## BaTiO3 [Amm2], +1% biaxial strain in the (001) plane
rigid-ion Morse (force field) results
remark: doubtful
energy relative to the unstrained cell: 2.726 meV/atom
mean in-plane stress, positive in tension: 3.350 GPa